DFT-LDA gives GaV8C4 in #12 a V/N of 10.7 A^3/atom.

r²SCAN gives Mn5Rh6Ga in Cmmm a compression modulus of 182 GPa.